First-principles data

With DFT-LDA, we obtain for a sheet of SbI3 a mean electron mass of 0.30 electron masses. With PET-OMat-S (machine-learned potential), we obtain for Cs2Ba3Sr3 intermetallic (R3m) an energy of formation of 0.15 eV per atom. With GW (G0W0 from PBE), we obtain for LuScO3 (P3m1) (remark: doubtful) a computed smallest direct gap of 4.497 eV. Calculations on the cadmium copper tungsten oxide CdCuW2O8 (P2) with PET-OMAD-S (machine-learned potential) (remark: without LO-TO splitting) yield a top optical phonon of 854 cm⁻¹. Calculations on NaHHf2O5 (Cm) with BLYP yield a mean electron mass of 0.64 electron masses. Calculations on AlBNSb (P-6m2) (fixed AlBNAs cell) with rVV10 (remark: doubtful: it relaxed to a cell whose proportions differ from the given one's by over 8%) yield a lowest optical phonon at the zone centre (negative if imaginary) of -359.8 cm⁻¹. With GGA-PBEsol, we obtain for a 2D form of GaSBr (fixed CrSBr cell) a mean electron mass of 0.57 electron masses. Calculations on Ag2Cu2PCl (P4mm) with DFT-LDA yield a lattice constant a of 4.037 Å, a lattice constant c of 5.801 Å, a density of 7.188 g/cm³ and a mean distance to the nearest neighbour of 2.400 Å.